compound	symmetry	system	method	remark	result
CoNiBe2	I4/mmm	(001) surface, no spin	r²SCAN	-	specific surface energy 2.96 J/m^2
trigonal TiMo2(10-11) slab	P-3m1, trigonal	-	r²SCAN+rVV10	-	specific surface energy 3.07 J/m^2
rhombohedral K2Hg3NiO6	R-3, rhombohedral	-	r²SCAN+U	-	formation energy -0.86 eV per atom
trigonal palladium dioxide (PdO2)	P-3m1, trigonal	carriers: holes	a model fitted to full electron-phonon transport (PBEsol, on bands fitted to HSE06's)	-	p-type PF_max (averaged over directions, model fitted to full electron-phonon matrix elements) 75 μW/(cm K²)
monoclinic AgCuHgZnBr6	C2, monoclinic	-	r²SCANh	-	magnetic moment per atom 0.00 μ_B/atom
monoclinic TbBiV2W2O12	Pc, monoclinic	-	Boltzmann equation in r²SCAN+U	without scattering by spins	κ_lat anisotropy ratio (max/min) at 300 K from BTE calculations using r2SCAN with a Hubbard U correction 1.41; lattice thermal conductivity along the least conductive direction at 300 K (BTE, r2SCAN+U) 2.85 W/(m K); r2SCAN+U direction-averaged lattice thermal conductivity κ_L at 300 K 3.36 W/(m K)
Ba4Mg2B3C9O15N9	R3	gap: HSE06, wavelength: 589, thickness: 500	r²SCAN with independent particles and HSE06's gap	-	polarization anisotropy of the absorption onset 0.28 eV; absorption coefficient at 589 nm 0.00 per μm; maximum theoretical power conversion efficiency (PCE) of a solar absorber layer 500 nm thick 0.0 %; independent-particle electronic dielectric constant 3.23; constringence 41.0
monoclinic MnFeGe2(102) slab	P2_1, monoclinic	-	r²SCAN	-	work function φ 4.35 eV
rhombohedral La2ScAlO6	R-3, rhombohedral	-	r²SCAN	without LO-TO splitting	top zone-centre optical mode 731 1/cm
orthorhombic Sr2AuTe(010) slab	Cmcm, orthorhombic	-	r²SCAN+rVV10	-	work function φ 3.41 eV
monoclinic BaYAlTiO6	Cm, monoclinic	-	a fit to the RPA's screening (on r²SCAN's bands)	-	screening parameter μ 1.45 Å⁻¹
orthorhombic molybdenum disilicide (MoSi2)	Cccm, orthorhombic	(131) surface plane	r²SCAN	-	specific surface energy 2.25 J/m^2